* one Ti atom on free-standing monolayer h-BN with a single N vacancy, where it lands from above: r2SCAN+rVV10 QTAIM charge of Ti 0.87 e, Hirshfeld atomic spin moment, Ti 0.63 μB, net magnetic moment (spin) 1 μB, nearest-neighbour Ti–B distance 2.16 Å
* F_O in amorphous In-Zn oxide (In:Zn = 1:2), at an O site originally bonded to Zn at 2.02 Å, Zn at 2.04 Å, In at 2.09 Å, In at 2.16 Å: DD-PBE0 (remark: a learned potential made the glass; not checked against measurements; one site in one model) O vacancy filling energy relative to ½F2 (q = 0 empty, q = +1 filled, EF at the CBM, negative if exothermic) -4.31 eV, O vacancy filling energy relative to ½F2 (q = +2 empty, q = +1 filled, EF at the CBM, negative if exothermic) -4.37 eV
* C in P63/mmc, graphitic structure, in tension along [2-1-10], other stresses relaxed: r2SCAN+rVV10 stored elastic energy at 15% elongation 492.8 meV/atom, stored elastic energy at 17.5% elongation 635.8 meV/atom, stored elastic energy at 18.8% elongation 710.3 meV/atom, stored elastic energy at 19.4% elongation 748.4 meV/atom, stored elastic energy at 20% elongation 786.0 meV/atom, stored elastic energy at 22.5% elongation 941.0 meV/atom
* gas-phase dissociation MeNO2⁺ → NO2 + CH3⁺, parent molecule: nitromethane: ωB97M-V//ωB97X-D3(BJ) (remark: not checked against measurements) ΔE of dissociation at 0 K 1.26 eV
* Li2PdAl in F-43m, r2SCAN structure: HSE06 + Boltzmann transport with a constant mean free path (remark: the same calculation in r2SCAN missed its lab check; the mean Hall coefficient's sign depends on the scattering that is assumed) normal Hall coefficient at 295 K (low field, negative for n-type conduction) -0.042 ×10⁻¹⁰ m³/C
* MnP-type NiSi in Pnma, Sn on Si's site: RPBE (remark: not checked against measurements) relaxation volume ΔV_rel 10.6 Å³, biaxial strain coefficient of the formation energy, (001) plane, tensile strain positive -122 meV/%, strain derivative of the defect formation energy under uniaxial tension along [100] -40 meV/%
* the (109)[010] symmetric tilt grain boundary in C11b WSi2: PBEsol + Landauer transport (remark: the same calculation in r2SCAN missed its lab check on pure metals' clean boundaries; sensitive to the cell, as the crystal has few channels) specific resistance (resistance × area) 6.33 fΩ m², mean electron reflection probability 50.5 %, Landauer–Büttiker conductance per unit area 0.07985 ×10¹⁵ S/m²
* amorphous Ga-Zn-O with Ga:Zn = 1:2, hydroxyl's O at interstitial H (charge +1): HSE06 on r2SCAN geometries (remark: such values missed their lab check; a learned potential made the glass; most sites include a lasting rearrangement of the glass) ¹⁷O NMR quadrupolar coupling magnitude abs(C_Q), averaged over 8 sites 5.92 MHz, minimum magnitude of the ¹⁷O quadrupolar coupling constant C_Q over 8 sites 4.64 MHz, ¹⁷O C_Q magnitude (max of 8 sites) 6.75 MHz, site-to-site variation in the absolute ¹⁷O quadrupole coupling constant C_Q (1σ, 8 sites) 0.75 MHz
* an O vacancy in amorphous In-Ga-Zn oxide (In:Ga:Zn = 5:1:6), 162-atom sample no. 6: HSE06 + transition-state theory with r2SCAN prefactors (remark: a learned potential made the glass; not checked against measurements) Arrhenius activation energy of the defect diffusivity (q = +2, 100–400 °C) 0.85 eV, log10 D0 (cm²/s), q = +2, 100–400 °C -1.8
* elementary step acac* → CH3C(O)CHC(CH2)O* + H* on the (211) surface of rhodium, acac: acetylacetonate: RPBE//rev-vdW-DF2 (remark: not checked against measurements) energy of reaction with all species adsorbed separately 0.04 eV
* an isolated pair of neutral F and Si atoms, lowest electronic state found, the interaction energy over the bare nuclei's repulsion: scalar-relativistic r2SCAN (remark: not checked against measurements) V(r)/[Z₁Z₂e²/(4πε₀r)] at a separation of 1.4 Å -0.00395
* 4L-MoSe2 with the stacking sequence AbA-CaC-AbA-BaB, sites lettered from the bottom, anions in capitals: rev-vdW-DF2 (remark: not checked against measurements) E_VBM − E_vac (top side) -5.260 eV, CBM vs. vacuum (top surface) -4.319 eV